r²SCAN+rVV10 run on bare β-Si3N4(0001) slab, etch step *NH + HCl(g) → Cl (on 1 Si) + *NH-H (HCl splitting its H-Cl bond; once the site has reacted with 1 HCl), A_cell = 1.50 nm² (remark: the surface is metastable, as it has a lower form; charges from the smooth valence density) finished: net Bader charge on the atoms originating from the gas, with the products adsorbed = -0.24 e
r²SCAN+rVV10 run on α-cristobalite SiO2(101) at a single-silanol coverage of 4.9 groups/nm², etch step (*O)2SiF2 + CH2F2(g) → (*O)SiF3 + *OCH2F (CH2F2 breaking the Si-O back bond; once the site has reacted with 1 HF), A_cell = 1.63 nm² (remark: charges from the smooth valence density) finished: net charge of the gas-derived atoms at the transition state from Bader analysis = -0.05 e, net Bader charge on the atoms originating from the gas, with the products adsorbed = -0.24 e
r²SCAN+rVV10 run on clean MgO(100), etch step CH3Cl(g) → CH3 (on 1 O) + Cl (on 1 Mg) (CH3Cl breaking its C-Cl bond), A_cell = 1.41 nm² (remark: charges from the smooth valence density) finished: net charge of the gas-derived atoms at the transition state from Bader analysis = -0.39 e, net Bader charge on the atoms originating from the gas, with the products adsorbed = -0.40 e
r²SCAN+rVV10 run on fluorinated monoclinic ZrO2(-111), with 18.0 F per nm², etch step *ZrF4 + HF(g) → *ZrF4-F + H (on 1 O) (HF splitting its H-F bond), at a site with one Zr that starts bonded to O at 1.97, O at 1.99, O at 2.24, F at 2.02, F at 2.07, F at 2.16 and F at 2.36 Å, 1.33 nm² cell (remark: the product is barely a minimum; the surface is metastable, as it has a lower form; charges from the smooth valence density) finished: net Bader charge on the atoms originating from the gas, with the products adsorbed = 0.05 e
r²SCAN+rVV10 run on clean (111) face of In2O3 in the bixbyite structure, etch step CH3Cl(g) → CH3 (on 1 O) + Cl (on 2 In) (CH3Cl breaking its C-Cl bond), A_cell = 1.78 nm² (remark: charges from the smooth valence density) finished: net charge of the gas-derived atoms at the transition state from Bader analysis = -0.09 e, net Bader charge on the atoms originating from the gas, with the products adsorbed = -0.13 e
r²SCAN+rVV10 run on AlN(10-10) surface with one terminal Al-F bond per top-layer Al and one terminal N-H bond per top-layer N, etch step *AlF + *NH + HF(g) → *AlF-F + *NH-H (HF splitting its H-F bond over AlF and NH), A_cell = 0.93 nm² (remark: charges from the smooth valence density) finished: net charge of the gas-derived atoms at the transition state from Bader analysis = -0.21 e, net Bader charge on the atoms originating from the gas, with the products adsorbed = -0.30 e
r²SCAN+rVV10 run on clean a-InGaZnO4 slab, reaction H2 → H* + H* (dissociative adsorption), A_cell = 1.16 nm² (remark: one patch of a glass that a learned potential made; charges from the smooth valence density) finished: total Bader charge of the atoms that came from the gas (at the transition state) = 0.03 e
r²SCAN+rVV10 run on adsorbate-free wurtzite-type ZnO(10-10), etch step CHF3(g) → CHF2 (on 1 O) + F (on 2 Zn) (CHF3 breaking its C-F bond), A_cell = 1.34 nm² (remark: charges from the smooth valence density) finished: net charge of the gas-derived atoms at the transition state from Bader analysis = -0.14 e, net Bader charge on the atoms originating from the gas, with the products adsorbed = -0.21 e
r²SCAN+rVV10 run on amorphous Al2O3 with 7.2 F per nm², etch step *AlF2 + HF(g) → *AlF2-F + H (on 1 O) (HF splitting its H-F bond), at a site with one Al that starts bonded to F at 1.65, F at 1.72, O at 1.79 and O at 1.82 Å, 1.11 nm² cell (remark: one patch of a glass that a learned potential made; one site of one small amorphous model; the product has a lower form; the surface is metastable, as it has a lower form; charges from the smooth valence density) finished: net Bader charge on the atoms originating from the gas, with the products adsorbed = -0.15 e